Computed values

Substitutional In on the Si site at the C core of the basal 90° Shockley partial dislocation in SiC [No. 186] (4H polytype, Burgers vector 1/3⟨1-100⟩, line along ⟨11-20⟩, glide plane (0001), core structure: glide set, with the double-period reconstruction, one defect per 12.3 Å of line) was studied in HSE06 on r2SCAN geometries (remark: the same calculation in r2SCAN missed its lab check in Si), where its binding energy to the dislocation (positive if they attract, charge -1) equals 1.14 eV and its binding energy to the dislocation (positive if they attract, charge 0) equals 1.47 eV.
Ni_i at the As-terminated core of the 90° Shockley partial in GaAs [No. 216] (Burgers vector 1/6⟨112⟩, line along ⟨110⟩, glide plane (111), core structure: glide set, with the double-period reconstruction, one defect per 16.0 Å of line) was studied in r²SCAN (remark: this method missed its lab check in Si; includes the potential of a charged line, which depends on the cell), where its binding energy to the dislocation (positive if they attract, Fermi level 0.2 eV above the valence band) equals 0.85 eV and its binding energy to the dislocation (positive if they attract, Fermi level 0.82 eV above the valence band) equals 1.99 eV.
Substitutional Ga on the Si site at the interstitial-type Frank partial dislocation in Si [No. 227] (Burgers vector 1/3⟨111⟩, line along ⟨110⟩, fault plane (111), core structure: 5/7 ring, with every atom fourfold, one defect per 15.4 Å of line) was studied in dielectric-dependent r2SCAN hybrid on r2SCAN geometries (remark: the same calculation in r2SCAN missed its lab check), where its binding energy to the dislocation (positive if they attract, charge -1) equals 0.50 eV.
Ni_i at the P-terminated core of the 30° Shockley partial in GaP [No. 216] (Burgers vector 1/6⟨112⟩, line along ⟨110⟩, glide plane (111), core structure: glide set, with its core atoms paired along the line, one defect per 15.4 Å of line) was studied in HSE06 on r2SCAN geometries (remark: the same calculation in r2SCAN missed its lab check in Si), where its binding energy to the dislocation (positive if they attract, charge 0) equals 0.65 eV.
N interstitial at the 30° Shockley partial dislocation in Ge [No. 227] (Burgers vector 1/6⟨112⟩, line along ⟨110⟩, glide plane (111), core structure: glide set, with its core atoms paired along the line, one defect per 16.1 Å of line) was studied in HSE06 on r2SCAN geometries (remark: the same calculation in r2SCAN missed its lab check in Si; an electronic state is unsure), where its binding energy to the dislocation (positive if they attract, charge -1) equals 1.65 eV.
Pd on Mo's site at the 1/2⟨111⟩ screw dislocation in Mo [Im-3m] (Burgers vector 1/2⟨111⟩, line along ⟨111⟩, one defect per 8.1 Å of line) was studied in GGA-PBEsol (remark: the same calculation in r2SCAN missed its lab check in other metals), where its binding energy to the dislocation (positive if they attract) equals 0.99 eV.
Interstitial Rh at the 60° dislocation with Burgers vector b = 1/2⟨110⟩ in Rh [No. 225] (dislocation with b = 1/2⟨110⟩ lying along ⟨110⟩ in the (111) slip plane, defect–image distance 8.0 Å along the line) was studied in GGA-PBEsol (remark: the same calculation in r2SCAN missed its lab check in other metals; may not be converged with the cell's size), where its binding energy to the dislocation (positive if they attract) equals 4.42 eV.
O_i at the pure edge dislocation, b = (1/2)⟨110⟩, in Cu [No. 225] (dislocation with b = 1/2⟨110⟩ lying along ⟨112⟩ in the (111) slip plane, defect–image distance 8.7 Å along the line) was studied in RPBE on PBEsol geometries (remark: the same calculation in r2SCAN missed its lab check), where its binding energy to the dislocation (positive if they attract) equals 0.49 eV.
Within r2SCAN on PBEsol geometries, Cr solute substituting for Ir at the 60° dislocation with Burgers vector 1/2⟨110⟩ in Ir [No. 225] (dislocation with b = 1/2⟨110⟩ lying along ⟨110⟩ in the (111) slip plane, defect–image distance 8.1 Å along the line) (remark: this method missed its lab check in other metals) is found to have a binding energy to the dislocation (positive if they attract) of 0.22 eV.
Within dielectric-dependent r2SCAN hybrid on r2SCAN geometries, Si on Ga's site at the threading edge (a-type) dislocation in GaN [P63mc] (Burgers vector 1/3⟨11-20⟩, line along [0001], glide plane (1-100), core structure: 8 ring, one defect per 10.4 Å of line) (remark: the same calculation in r2SCAN missed its lab check in Si; the clean core has a lower form, which was corrected for) is found to have a binding energy to the dislocation (positive if they attract, charge +1) of 1.11 eV.
Within GGA-PBEsol, Ru on Ta's site at the 1/2⟨111⟩ edge dislocation in Ta [Im-3m] (Burgers vector 1/2⟨111⟩, line along ⟨112⟩, glide plane (110), one defect per 8.0 Å of line) (remark: the same calculation in r2SCAN missed its lab check) is found to have a binding energy to the dislocation (positive if they attract) of 0.22 eV.
Within GGA-PBEsol, Nb-site Mn impurity at the edge dislocation (b = 1/2⟨111⟩) in Nb [No. 229] (dislocation with b = 1/2⟨111⟩ lying along ⟨112⟩ in the (110) slip plane, defect–image distance 8.0 Å along the line) (remark: the same calculation in r2SCAN missed its lab check in other metals) is found to have a binding energy to the dislocation (positive if they attract) of 0.65 eV.
Interstitial H at the prismatic ⟨a⟩ edge dislocation in Ru [P63/mmc] (Burgers vector 1/3⟨11-20⟩, line along [0001], glide plane (1-100), one defect per 8.5 Å of line) was studied in RPBE on PBEsol geometries (remark: the same calculation in r2SCAN missed its lab check in other metals), where its binding energy to the dislocation (positive if they attract) equals 0.36 eV.
Ni-site Ti impurity at the edge dislocation (b = 1/2⟨110⟩) in Ni [No. 225] (dislocation with b = 1/2⟨110⟩ lying along ⟨112⟩ in the (111) slip plane, defect–image distance 8.7 Å along the line) was studied in RPBE (remark: the same calculation in r2SCAN missed its lab check), where its binding energy to the dislocation (positive if they attract) equals 0.32 eV.
Within RPBE, interstitial B at the basal ⟨a⟩ edge dislocation in Co [P63/mmc] (Burgers vector 1/3⟨11-20⟩, line along ⟨1-100⟩, glide plane (0001), one defect per 8.7 Å of line) (remark: the same calculation in r2SCAN missed its lab check in other metals) is found to have a binding energy to the dislocation (positive if they attract) of 0.72 eV.
Within HSE06 on r2SCAN geometries, B on C's site at the Frank partial of interstitial type in C [Fd-3m] (Burgers vector 1/3⟨111⟩, line along ⟨110⟩, fault plane (111), core structure: 5/7 ring, with every atom fourfold, one defect per 10.1 Å of line) (remark: the same calculation in r2SCAN missed its lab check in Si) is found to have a binding energy to the dislocation (positive if they attract, charge -1) of 1.12 eV.